Computed values

r2SCAN ΔSCF on r2SCAN+rVV10 geometries gives a surface Zn atom (bonded to 4 O; 1.3 Å below the adsorbate-free surface's top heavy atom; Zn-O 1.97 to 2.08 Å; one of 2 alike) beside reacted SiH4 (split into SiH3 (on O) and H (on Zn)) on hydroxylated wurtzite ZnO(0001), with 5.6 bridging OH per nm² (coverage 0.92 per nm²) (remark: its lab check passed, but had no case like this; the slab has an unscreened polarization field; the slab's own field lowers the top's lines by roughly 0.2 eV against the substrate's; its calibration, in a metal, may not carry over; other products may be lower) a Zn 2p3/2 core ionization energy (relative to the vacuum level of the surface with no adsorbate, calibrated using one experimental peak) of 1024.67 eV.